{"formula": "gas-phase reaction GeEt4 + H2S → GeEt3(SH) + C2H6", "xc": "PBE0-D3(BJ)", "magnitude of the imaginary frequency at the transition state [1/cm]": 383, "S···H separation in the TS structure for the bond undergoing scission [angstrom]": 1.970, "Ge···C separation in the TS structure for the bond undergoing scission [angstrom]": 2.307, "interatomic distance between carbon and hydrogen in the transition state, for the bond that forms [angstrom]": 1.249, "interatomic distance between germanium and sulfur in the transition state, for the bond that forms [angstrom]": 3.082}
{"formula": "bond cleavage in HCOOH* yielding HCOO* and H* on the (0001) facet of Ru after preadsorption of 1.3 C5H4Et per nm²", "case": "A = 1.59 nm²", "xc": "harmonic transition-state theory on optB88-vdW//rev-vdW-DF2", "remark": "the same calculation in rev-vdW-DF2 missed its lab check on clean surfaces' barriers; any barrier to entering the layer is left out", "log10 of the reactive sticking probability at 300 °C, assuming no blocking by the layer": 0.0}
{"formula": "amorphous In-Zn oxide (In:Zn = 1:5)", "case": "Zn atom (bonded to 4 O; 2.04 Å from the defect) at an O vacancy (charge +2; the missing O was bonded to 4 Zn; nearest metals Zn at 1.9 Å, Zn at 2.0 Å, Zn at 2.1 Å, Zn at 2.5 Å and Zn at 2.9 Å)", "xc": "DFT-r2SCAN", "remark": "such values missed their lab check; a learned potential made the glass", "⁶⁷Zn quadrupolar coupling constant C_Q [MHz]": 49.4, "electric-field-gradient (EFG) asymmetry η": 0.50}
{"formula": "O on As's site with added H near the interface of Al2O3 on As-terminated In0.5Ga0.5As(001)", "case": "4.4 Å into the In0.5Ga0.5As from interface 1, the upper As-terminated (001) face of In0.5Ga0.5As against Al2O3", "xc": "DFT-HSE06", "remark": "one site in one model; a metastable level; this method missed its lab check", "thermodynamic charge-state transition energy (+1/0) from the valence band top of In0.5Ga0.5As [eV]": 0.23}